PET-OMat-S (machine-learned potential) run on Ni2Pd2TiHf2P4 (space group Pm), at 8 GPa finished: mean atomic volume = 15 Å³/atom